Simulation summary

We ran evGW0 on Nb3Se5Cl7 [P2_1/m] (lattice parameters and atomic positions from r2SCAN+rVV10) and found that its calculated min. direct gap is 2.49 eV. Experimentally, Nb3Se5Cl7 (P21/m) has a band gap of 1.49 eV (monoclinic, 300 K).